DFT results

We ran vdW-DF-C09 on YLuAl2O6 (P-3m1) (remark: doubtful: it includes the strain energy of another functional's geometry) and found that its enthalpy of formation is -3.63 eV per atom.